Simulation summary

| crystal | space group | system | functional | remark | result |
|---|---|---|---|---|---|
| a 6-atom Re cluster on bare rutile TiO2(110) | - | lowest form found, unreacted with the surface | rev-vdW-DF2 | the same calculation in r2SCAN+rVV10 missed its lab check; a cluster changed between flat and heaped in this method; depends on the slab's thickness | per-atom energy with the bulk metal as zero 2.49 eV; mean adsorption energy per atom relative to free atoms (positive = exothermic) 5.59 eV; fragmentation energy, N → 3 + 3 atoms, both fragments adsorbed 3.65 eV |
| 4H-SiC | P63mc | Re on Si's site, 4H polytype, charge +2, spin 1/2, on the quasi-cubic site of Si, about C1 symmetry, nucleus: Si with 4 C at 1.86 to 1.93 Å, 3.11 Å from the atom with the most spin | DD-PBE0 on HSE06 geometries | the isotropic part lacks core polarization | ²⁹Si isotropic hyperfine coupling constant -31.6 MHz; ²⁹Si anisotropic hyperfine parameter b (with A∥ = a + 2b) -2.84 MHz |
| silicon monovacancy near the interface of SiO2 with the (111) face of silicon | - | 3.8 Å into Si from interface 2, 4-fold Si-coordinated site | HSE06 | one site in one model; a nearby site is lower; a lower state of another sort isn't counted; includes a wider rearrangement of the stack; the defect moves or rebonds away from this site; this method missed its lab check | effective correlation energy U_eff at charge state 0 1.51 eV; effective correlation energy U_eff at charge state -1 0.03 eV |
| monoclinic HfO2 | No. 14 | Lu incorporated on the Hf sublattice, net charge -1 e | r²SCAN | such values missed their lab check | initial-state O 1s core-level binding energy shift relative to the pristine crystal for an atom 4.5 Å from the defect center -0.30 eV |
| amorphous In-Ga-Zn oxide (In:Ga:Zn = 2:1:3) | - | Zn atom (bonded to 4 O at 1.88 to 2.03 Å), defect-free, quenched sample 4 | LAK on r2SCAN geometries | such values missed their lab check; a learned potential made the glass | ⁶⁷Zn quadrupole coupling C_Q (eQV_zz/h) -23.4 MHz |
| amorphous In-Ga mixed oxide with a molar In-to-Ga ratio of 2:1 | - | O atom (bonded to 2 In and 1 Ga; 3.06 Å from the defect) at an O vacancy holding one H (charge -1; as H on metal; the missing O was bonded to 2 In and 1 Ga; nearest metals Ga at 1.9 Å, In at 2.1 Å, In at 2.3 Å, In at 3.2 Å and Ga at 3.3 Å) | HSE06 on r2SCAN geometries | such values missed their lab check; a learned potential made the glass; metals trap two of the electrons, and in HSE06 such forms are almost never as stable as charge +1 | oxygen-17 quadrupolar coupling C_Q 4.18 MHz |
| rutile SnO2 | P42/mnm | Zn on Sn's site, charge +1, spin 3/2, about Cs symmetry, nucleus: O with 2 Sn at 2.18 to 2.19 Å and 1 Zn at 2.28 Å, 2.88 Å from the atom with the most spin | r2SCAN on HSE06 geometries | a lower, rearranged state exists; in a test radical the isotropic part was over 25% off the all-electron value | ¹⁷O isotropic hyperfine coupling constant -32.4 MHz; anisotropic ¹⁷O hyperfine coupling constant b (A∥ = a + 2b) -38.3 MHz |
| Rh | Fm-3m | kink in the step along [011] on the (100) surface, unreconstructed, from the vicinal (11 -2 1) surface with kinks 8.0 Å apart and terraces 9.8 Å wide | LDA on rescaled PBEsol geometries | the same calculation in r2SCAN+rVV10 missed its lab check; not converged with the slab's thickness or the k-mesh | energy cost of forming a single kink 243 meV; estimated mean separation of thermally excited kinks (25 °C, independent-kink approximation) 1700 nm; estimated mean separation of thermally excited kinks (200 °C, independent-kink approximation) 52 nm; estimated mean separation of thermally excited kinks (400 °C, independent-kink approximation) 9.1 nm |
| bare Ir(111) surface | - | ordered monolayer of the thiol C12H23F3S (R-SH → RS* + ½ H2, R = 12,12,12-trifluorododecyl) | optB88-vdW on rev-vdW-DF2 geometries | not checked against measurements; a thicker slab probably binds a little more strongly; a small difference, which magnifies errors | incremental reaction energy per added molecule (3.14 → 3.93 nm⁻², negative if exothermic) -3.3 eV; incremental reaction energy per added molecule (3.93 → 4.49 nm⁻², negative if exothermic) -2.3 eV |
| organosilicate glass (SiCOH) with CH3/Si = 1 (Si22C22O33H66 model) | - | reaction Si-CH3 + CH3OH → Si-OCH3 + CH4 of one molecule with one Si-CH3 bond, single site chosen for a low-energy product: bond length 1.85 Å, Si under attack with 3 O and 1 C neighbors, departing C with 3 H and 1 Si neighbors and angles to the bond of 111°, 111° and 112° | transition-state theory on r2SCAN+rVV10 | not checked against measurements; the glass is a bond-switching model; may be several orders of magnitude too high; no tunnelling or back reaction | log10 of the first-order rate constant in s⁻¹ at 25 °C for a molecule adjacent to the bond -13.1; log10(r/s⁻¹) for the per-bond rate r at 25 °C and an equilibrium gas pressure of 1 bar -21.8 |
| Al(CH3CH(CH2)CH3)2(acac) adsorbed on Al-terminated NiAl(100) | - | acac: acetylacetonate | RPBE//rev-vdW-DF2 | the same calculation in rev-vdW-DF2 missed its lab check on binding energies | harmonic Gibbs free energy of adsorption at 10 Pa and 200 °C 0.62 eV; harmonic Gibbs free energy of adsorption at 10 Pa and 300 °C 0.97 eV; harmonic Gibbs free energy of adsorption at 10 Pa and 400 °C 1.32 eV |
| substitutional Bi on the Zr site in amorphous Zr41Si11N48 | - | averaged over sites | r²SCAN | not checked against measurements; a learned potential made the glass | E_sub (vs. bulk Bi and bulk Zr) 4.81 eV |
| Ru(0001) surface with a monolayer of hydrogen adsorbed at fcc hollow sites | - | C atom (in a molecule with no bond to the surface; bonded to 2 H and 2 C; one of 2 alike) of intact adsorbed Ru(EtCp)2, θ = 0.99 nm⁻² | r2SCAN ΔSCF on r2SCAN+rVV10 geometries | its lab check passed, but had no case like this | C 1s core-level binding energy relative to EF (calibrated against one experimental peak) 284.42 eV |
| SiCl4* → SiCl3* + Cl* on Co/Si-terminated CoSi(100) with 3.2 Me-amd per nm² | - | 1.56 nm² cell, Me-amd: N,N'-dimethylacetamidinate | rev-vdW-DF2 | this method missed its lab check on clean surfaces' barriers; the layer has a lower arrangement that the search missed; the barrier may be too low, as DFT didn't follow the whole path; a lower path may have been missed; any barrier to entering the layer is left out | energy of the activated complex relative to the reactant in the gas phase -0.07 eV |
| an O vacancy holding one H in amorphous In-Ta oxide (In:Ta = 5:1) | - | - | HSE06 (relaxed in HSE06) | a learned potential made the glass; not checked against measurements; leaves out levels buried in the valence band | standard deviation across sites of the occupied Kohn–Sham defect state energy, in the -1 charge state 0.19 eV |
| Co | No. 194 | under uniaxial tension along [0001], all other stress components relaxed | r²SCAN | past the first instability in PBEsol | true axial stress σt under 37.5% tensile strain 37.1 GPa |